First-principles data

crystal; case; method; remark; result
N/Ti-terminated TiN(100) with adsorbed CH3C(CH2)CH3; -; RPBE//rev-vdW-DF2; the same calculation in rev-vdW-DF2 missed its lab check; "adsorption energy (negative values indicate binding) 0.29 eV; ΔE_form (ref. CH4(g) and H2(g)) 3.97 eV"
low-density a-InGaZnO4 (ρ = 5.53 g/cm³); "O atom (bonded to 2 In and 1 Zn; 3.95 Å from the defect) at an O vacancy holding two H (charge +2; as one H on metal and a hydroxyl; the missing O was bonded to 2 In and 1 Zn; nearest metals In at 2.1 Å, In at 2.1 Å, Zn at 2.6 Å, Zn at 3.6 Å and Zn at 3.6 Å)"; r2SCAN; "not checked against measurements; a learned potential made the glass; without the cell's charged background, about 0.2 eV higher per unit of positive charge; with the core hole its sign may differ"; "initial-state O 1s core-level binding energy shift relative to the O average in the defect-free film -0.56 eV; O 1s binding energy shift without final-state effects, relative to the same atom in the absence of the defect 0.07 eV"
MnP-type IrSi; -; rev-vdW-DF2; has imaginary modes; enthalpy of formation at 298 K (harmonic approximation) -0.645 eV/atom
oxygen vacancy in amorphous indium–gallium–zinc oxide (In:Ga:Zn atomic ratio 4:2:3); sample-averaged value; HISS + transition-state theory with r2SCAN prefactors; "a learned potential made the glass; not checked against measurements"; "log10 diffusion coefficient (cm²/s) of the defect with charge +2 at T = 100 °C -22.0; log10 diffusion coefficient (cm²/s) of the defect with charge +2 at T = 200 °C -17.5; log10 diffusion coefficient (cm²/s) of the defect with charge +2 at T = 300 °C -14.6; log10 diffusion coefficient (cm²/s) of the defect with charge +2 at T = 400 °C -12.6"
gas-phase dissociation AsEt⁻ → As⁻ + C2H5; -; ωB97M-V//ωB97X-D3(BJ); not checked against measurements; ΔE of dissociation at 0 K 2.26 eV
surface decomposition of SiH2* to SiH* + H* on the Si termination of NbSi2(10-12); -; RPBE//rev-vdW-DF2; -; activation energy from the adsorbed reactant 0.08 eV
H_i point defect near the interface of a-Al2O3 on a-InGaZn4O7; z = 2.2 Å into a-InGaZn4O7 (z = 0 at interface 1), nearest bonded atoms 1 O at q = +1 and 2 Ga at q = -1; HSE06; "one site in one model; one charge is only metastable; this method missed its lab check; includes rebonding"; ΔQ between the relaxed geometries of charge states +1 and -1 12.8 amu^½ Å
reaction H2* + Cl* → HCl* + H* on Ir(111) precovered with 5.8 I per nm²; simulation cell of 1.03 nm² in the surface plane; harmonic transition-state theory on optB88-vdW//rev-vdW-DF2; "the same calculation in rev-vdW-DF2 missed its lab check on clean surfaces' barriers; an adsorbed state may be short-lived; only a state on top of the layer, and a chemisorbed one may have been missed"; "log10 of the forward rate coefficient in s⁻¹ per surface site at 200 °C, for unit coverages of the reactants 3.7; log10 of the forward rate coefficient in s⁻¹ per surface site at 300 °C, for unit coverages of the reactants 4.8; log10 of the forward rate coefficient in s⁻¹ per surface site at 400 °C, for unit coverages of the reactants 5.6"
delta-Ni2Si; -; r2SCAN; not checked against measurements; "Sharvin conductance per unit area through the (111) plane 0.664 ×10¹⁵ S/m²; ⟨G/A⟩ in the ballistic limit, averaged over all plane normals 0.654 ×10¹⁵ S/m²"
gaseous AlCl2(Me-amd)⁻; doublet, anion of: dichloro(N,N'-dimethylacetamidinato)aluminium; ωB97X-D3(BJ); the ion is at best metastable; "net atomic charge of aluminum in the Hirshfeld scheme 0.44 e; Hirshfeld charge q(Cl) per atom -0.34 e; Hirshfeld charge on the N,N'-dimethylacetamidinato ligand -0.76 e; Hirshfeld spin population on the Al atom 0.05; Hirshfeld spin on each Cl 0.00; Hirshfeld spin population on the N,N'-dimethylacetamidinato ligand 0.94"
hydroxylated monoclinic HfO2(-111), with 2.3 terminal OH and 2.3 bridging OH per nm²; intact adsorbed iPrOH, coverage 0.76 per nm²; r2SCAN on r2SCAN+rVV10 geometries; -; vacuum level (VL) shift due to the adsorbate, referenced to the adsorbate-free surface -0.47 eV
otherwise H-covered Si(001)-2×1, strained by +3.0% in its plane; reaction Cl* + H* → HCl(g) (recombinative desorption) at neighbouring atoms of two dimers in one row (Si-Cl and Si-H), 2.51 nm² cell; r2SCAN+rVV10; -; "d(Cl–H) at the TS (bond formed) 1.36 angstrom; TS bond length of the Si–H bond that is cleaved 2.19 angstrom; TS bond length of the Si–Cl bond that is cleaved 3.35 angstrom; lower bound on the imaginary vibrational wavenumber of the transition state 127 cm⁻¹"